## Ca<sub>2</sub>HfPbO<sub>6</sub> (P2<sub>1</sub>/c), (010) slab, film 8.7 angstroms in thickness
PBEsol results
calculated smallest direct gap: 1.574 eV

## Ag<sub>2</sub>ZnSnS<sub>3</sub>Te (P1), Cl-on-Te substitution (Cl<sub>Te</sub>), site fraction 1/5
r2SCAN+rVV10 results
remark: doubtful: it includes the strain energy of another functional's geometry
substitution energy: -0.91 eV

## Ag<sub>5</sub>In<sub>2</sub>Sn<sub>2</sub> (P-1)
PBEsol+D3+SOC results
density of states within about 0.2 eV of the Fermi level: 0.273 states/eV per atom

## Ti<sub>2</sub>ZnN (P6<sub>3</sub>/mmc), Hf-on-Ti substitution (Hf<sub>Ti</sub>), site fraction 1/16
SevenNet-0 (machine-learned potential) results
substitution energy: 0.21 eV

## Sr3Ca4 (I4/mmm), (001) surface, 15.1 Å film
WC results
work function: 1.03 eV

## NiNb<sub>2</sub>S<sub>4</sub>TeSe (P-1)
rVV10 results
volume: 21.3 Å³/atom

## CeTi<sub>2</sub>O<sub>6</sub> (P-31m)
HSE12 results
calculated band gap: 4.02 eV
experiment: CeTi2O6 (C2/m): band gap 2.7 eV

## V3B2 (P4/mbm), (101) surface, 9.2 Å film
HSE06 results
remark: doubtful: it includes the strain energy of another functional's geometry
surface energy: 4.26 J/m2